## Nb₂TeSe₈ [I422]
r²SCAN+rVV10 results
elastic stiffness C11: 41.8 GPa
elastic stiffness C12: 24.2 GPa
elastic stiffness C13: 5.0 GPa
elastic stiffness C33: 115 GPa
elastic stiffness C44: 0.9 GPa
elastic stiffness C66: 19.8 GPa

## Nb₂TaSe₄S₂ [Cm]
r²SCAN+rVV10 results
elastic stiffness C11: 169 GPa
elastic stiffness C12: 54.7 GPa
elastic stiffness C13: 8.7 GPa
elastic stiffness C22: 173 GPa
elastic stiffness C23: 7.9 GPa
elastic stiffness C33: 48.6 GPa

## L12 Pt3Ga [Pm-3m]
r²SCAN results
elastic stiffness C11: 334 GPa
elastic stiffness C12: 194 GPa
elastic stiffness C44: 101 GPa

## C₁₀H₁₄Br₂ClN [P1̄]
r²SCAN+rVV10 results
elastic stiffness C44: 8.3 GPa
elastic stiffness C55: 8.1 GPa
elastic stiffness C66: 7.2 GPa
elastic stiffness C14: 1.7 GPa
elastic stiffness C15: -0.4 GPa
elastic stiffness C16: 0.2 GPa